First-principles data

Compound, System, Method, Remark, Result
an isolated pair of neutral Cl and Y atoms, "lowest electronic state found, head-on collision, by centre-of-mass energy", scalar-relativistic Hartree-Fock, not checked against measurements, distance of closest approach at 1 eV 1.840 Å; distance of closest approach at 3 eV 1.769 Å; distance of closest approach at 10 eV 1.608 Å; distance of closest approach at 30 eV 1.376 Å; distance of closest approach at 100 eV 1.066 Å; distance of closest approach at 300 eV 0.799 Å
"Janus WSSe monolayer (S-W-Se, Se facing up) on a single MoSe₂ layer in AbA BcB registry", "bottom-up stacking notation, uppercase anions, strained into a commensurate 1×1 cell", rev-vdW-DF2 in Quantum ESPRESSO on VASP's geometries, not checked against measurements; a Janus layer's step is sensitive to this code's pseudopotentials, electrostatic potential difference (vacuum above minus vacuum below) 525.1 mV
otherwise Cl-covered Si(001)-2×1 with rebonded SB steps, "reaction H* + H* → H2(g) (recombinative desorption) at two neighbouring rebonded atoms at a step's foot (Si-H and Si-H), 4.73 nm² cell", r2SCAN+rVV10, not checked against measurements, "net reaction energy to the desorbed, separated products 2.35 eV; reaction energy, final state = products on the surface before desorption 2.30 eV; desorption energy of the volatile product 0.05 eV"
Pbcn-phase Hf₀.₇₅Zr₀.₂₅O₂, "fully relaxed Hf₂₄Zr₈O₆₄ supercell, one special quasi-random structure", HSE06 on r2SCAN+rVV10 geometries, -, calculated energy gap 6.36 eV
an isolated pair of neutral Cl and Ag atoms, "lowest electronic state found, relative to the separate atoms", scalar-relativistic CCSD(T), not checked against measurements, pair potential V(r) at r = 0.7 Å 508.6 eV; pair potential V(r) at r = 0.8 Å 300.2 eV; pair potential V(r) at r = 0.9 Å 179.7 eV; pair potential V(r) at r = 1 Å 110.6 eV; pair potential V(r) at r = 1.1 Å 69.73 eV; pair potential V(r) at r = 1.2 Å 44.48 eV
wurtzite Al0.75Sc0.25N with Ca on 18.8% of the cation sites and compensating vacancies on 6.25% of the N sites, "stress-free, one quasi-random Al27Sc12Ca9N45 cell", r2SCAN, the same calculation in HSE06 missed its lab check, calculated energy gap (counting any defect levels) 1.64 eV
gaseous MoI3, -, PBE0-D3(BJ), -, Mo-I bond length (central atom to ligand) 2.579 Å; IAO partial charge of the central Mo atom 0.70 e; partial atomic charge of the central Mo by Bader partitioning 1.13 e
the aqueous oxidation of the Si-Si bond of SiH2-SiH2 in the ring SiH2(SiH2)3 (a cluster model of amorphous silicon) by H2O2, "3 further explicit waters, etchant at 1 mol/L, one-step oxidation", r2SCAN-D4/SMD//B3LYP-D4, this method missed its lab check; the change with temperature is unreliable, decadic logarithm of the Eyring–Polanyi rate per bond in s⁻¹ at 80 °C with etchant at 1 mol dm⁻³ 1.6
(0001) face of beta-Si₃N₄ bearing 6.0 NH₂ and 6.0 NH species per square nanometre, "N atom (in C3H12HfN3; bonded to 2 C and Hf) of the adsorbed product of the step N-Hf(NH2)(NEtMe)2* + NH3 → N-Hf(NH2)2(NEtMe)* + HNEtMe (earlier: Hf(NEtMe)4 binds at N-H and loses NEtMe as HNEtMe, then NH3 replaces the grafted group's NEtMe with NH2, releasing HNEtMe), surface coverage 0.67 nm⁻²", PBEsol ΔSCF on r2SCAN+rVV10 geometries, not checked against measurements; the product may have lower forms, N 1s binding energy shift vs. N bound to 2 C and Hf in gaseous TEMAH -1.32 eV
gaseous Co(CO)(NO), name: carbonyl(nitrosyl)cobalt, ωB97X-D3(BJ), -, Hirshfeld partial charge on cobalt 0.22 e; charge on the carbonyl ligand from Hirshfeld population analysis -0.01 e; Hirshfeld charge on the nitrosyl ligand -0.21 e
isolated neutral N–Sn diatomic system, "lowest electronic state found, relative to the separated-atom limit", scalar-relativistic MP2, not checked against measurements, pair potential V(r) at r = 1.6 Å -0.686 eV; pair potential V(r) at r = 1.8 Å -1.872 eV
the reaction Ru(dmbd)(CO)3* → Ru(dmbd)(CO)2* + CO* on Ru(0001) precovered with 7.5 NH per nm², "1.59 nm² cell, dmbd: 2,3-dimethylbutadiene", rev-vdW-DF2, this method missed its lab check on clean surfaces' barriers, "activation barrier relative to the adsorbed reactant 0.14 eV; transition-state energy referenced to the vapour-phase reactant -2.82 eV; coverage-induced shift of the transition-state energy from its clean-surface value, both relative to the gas phase 0.75 eV"